According to r2SCAN meta-GGA, the (100) surface of Li₂AlO(BO₃) in P2₁/c, no. 14 (O termination above Li, from the bulk band edges) has a valence band maximum below the vacuum level of 7.25 eV.